| crystal | space group | functional | calculated band gap [eV] |
|---|---|---|---|
| Mo4ReS6Te4 | R3m | r²SCAN-L | 0.00 |